First-principles data

## ordered Mg0.8Cd0.2S (P63/mmc, no. 194), (10-10) slab
r²SCAN+rVV10 results
specific surface energy: 0.94 J/m²

## Cu3Ga4PS6 (R3, no. 146)
HSE06 results
computed Eg^dir: 2.27 eV
computed SOC-corrected band gap: 2.26 eV